First-principles data

Zn3Al (R-3m), (11-20) surface, 8.4 Å film by TM => electron work function 4.31 eV
PtNi4CuAl4 (010) surface (Amm2, No. 38), 3.8 Å thick film by DFT (PBEsol) => electron work function 4.70 eV
Ta6C5N (Amm2, No. 38) by DFT (PBEsol) => electronic density of states near the Fermi level (within about 0.4 eV) 0.471 states/eV per atom, formation energy referenced to the P-62m phases of TaN and TaC -20.47 meV per atom
B2 YAg, neutral Va_{Y} defect, 32-atom cell, Ag-rich growth conditions by DFT (r2SCAN) => defect formation energy 1.46 eV
FeCo3Ge (110) surface (Cmcm, No. 63), 7.6 Å thick film by DFT (PBEsol) => total magnetic moment per atom 1.33 μB/atom
YNi6Ge6 (10-11) surface (P6/mmm, No. 191), 11.5 Å thick film by DFT (r2SCAN) => mean NN distance 2.438 angstrom, slab thickness d between the centres of the outermost atoms 10.47 angstrom, shortest interatomic contact 2.311 angstrom
HfPo (P63/mmc), (10-10) surface, 9.6 Å film by HSEsol (remark: doubtful: it includes the strain energy of another functional's geometry) => E_surf 0.58 J/m²
MnCoPtNi6 (Cm, No. 8) by DFT (PBEsol) => average volume per atom 11.2 Å³/atom
imiterite (Ag2HgS2) (P21/c), (010) surface, 11.8 Å film by HSE12s => theoretical Eg (direct) 1.744 eV
edgarite (Nb3FeS6), In_{Fe} defect, on 1 of 4 sublattice sites by DFT (r2SCAN) (remark: doubtful: the run may have ended in a false, metastable or unconverged electronic or spin state) => mean dopant-site bond length (CN = 6) 2.967 angstrom, relative change in volume per atom 7.594 %
Ag2Cu3Al8 (Cmmm, No. 65), neutral Ag_{Cu} defect (14-fold site), relative to the pure elements, supercell of 26 atoms by hybrid DFT (HSE06) (remark: doubtful: it includes the strain energy of another functional's geometry) => defect formation energy 0.81 eV
NbFe8Al3 (P3m1) by DFT (r2SCAN) => a 4.801 angstrom, c-axis lattice parameter 7.769 angstrom
LiBr (P42/mnm), S substituting for Br, 1 in 16 by PBEsol+D3(BJ) => cell spin magnetic moment 1 Bohr magnetons, largest on-site spin moment 0.829 Bohr magnetons
Mg3Zr (P4/mmm, No. 123), neutral Va_{Mg} defect (next to 12 Mg), 48-atom supercell by hybrid DFT (HSE06) => electronic density of states near the Fermi level (within about 0.4 eV) 0.541 states/eV per atom
HgS (Pmn21), (100) surface, 15.3 Å film by HSEsol => CBM depth below vacuum 4.43 eV
Ti3In, (001)-oriented film, thickness ≈ 10 Å, indexed as {10-10} in the underlying hexagonal cell, Tl substituted for the outermost In by MS1 => electronic density of states near the Fermi level (within about 0.2 eV) 0.967 states/eV per atom